Crystal, Space group, Case, Functional, Result
Y2NiGe6, "Pm, No. 6", "Zr substituting for Y (10-fold site), 1 in 8", r2SCAN+SOC, density of electronic states g(E) within roughly 0.4 eV on either side of the Fermi level 0.243 states/eV per atom
Sc6Sn2Si, "P31m, No. 157", "Y substituting for Sc (12-fold site), 1 in 18", HSE, density of electronic states g(E) within roughly 0.4 eV on either side of the Fermi level 0.821 states/eV per atom
V3InC2, P63/mmc, "neutral In-on-V antisite (3-fold site), 48-atom cell", r2SCAN+SOC, density of electronic states g(E) within roughly 0.4 eV on either side of the Fermi level 0.577 states/eV per atom
Pt4PdCu7, "P-3m1, No. 164", "Cd substituting for Cu (site 1 of 4), 14.3% Cd", WC, density of electronic states g(E) within roughly 0.4 eV on either side of the Fermi level 0.459 states/eV per atom
Hf5Ti3C8, Cm, "Cl substituting for C (site 4 of 8), 1 in 24", r2SCAN-L, density of electronic states g(E) within roughly 0.4 eV on either side of the Fermi level 0.170 states/eV per atom
Sr2AgGa3Ge4, P-4m2, -, GGA-PBEsol, density of electronic states g(E) within roughly 0.4 eV on either side of the Fermi level 0.321 states/eV per atom
MoP2, "Cmc21, No. 36", "Pt substituting for Mo, 1 in 12", OFR2, density of electronic states g(E) within roughly 0.4 eV on either side of the Fermi level 0.239 states/eV per atom
RuCoAl2, "Pmm2, No. 25", -, r²SCAN, density of electronic states g(E) within roughly 0.4 eV on either side of the Fermi level 0.538 states/eV per atom
V2MoCr, "Fm-3m, No. 225", "Hf substituting for Mo, 1 in 8", HSE, density of electronic states g(E) within roughly 0.4 eV on either side of the Fermi level 0.799 states/eV per atom
Pt4AuZn10, "C2/m, No. 12", "neutral interstitial Zn, 45-atom cell", r²SCAN, density of electronic states g(E) within roughly 0.4 eV on either side of the Fermi level 0.317 states/eV per atom
MgLaSn2, I-42m, -, HISS, density of electronic states g(E) within roughly 0.4 eV on either side of the Fermi level 0.204 states/eV per atom
V6CoRh, "Pm-3, No. 200", -, GGA-PBEsol, density of electronic states g(E) within roughly 0.4 eV on either side of the Fermi level 0.995 states/eV per atom
MgYCu, "Pbcm, No. 57", "Al substituting for Mg, 1 in 8", optB88-vdW, density of electronic states g(E) within roughly 0.4 eV on either side of the Fermi level 0.696 states/eV per atom
Ba2PdCuN, "P4/mmm, No. 123", -, sX-LDA, density of electronic states g(E) within roughly 0.4 eV on either side of the Fermi level 0.176 states/eV per atom
CeNi9Si2, "I41/amd, No. 141", "Co substituting for Ni (12-fold site), 1 in 18", rMS-RPBEl, density of electronic states g(E) within roughly 0.4 eV on either side of the Fermi level 1.103 states/eV per atom
Ba2Zn4In3Sn, C222, "Co substituting for Zn (site 2 of 3), 1 in 12", r²SCAN, density of electronic states g(E) within roughly 0.4 eV on either side of the Fermi level 0.423 states/eV per atom; electron spin polarization in an energy window around EF -0.53 %; maximum atom-resolved spin moment 1.969 μ_B